Computed values

* Sc2PdCu (Fm-3m): r²SCAN mean atoms-in-molecules (AIM) charge on Sc 1.55 e, mean atoms-in-molecules (AIM) charge on Pd -1.88 e, mean atoms-in-molecules (AIM) charge on Cu -1.22 e
* AgSb4 (#14): r2SCAN+rVV10 mean atoms-in-molecules (AIM) charge on Ag -0.07 e, mean atoms-in-molecules (AIM) charge on Sb 0.02 e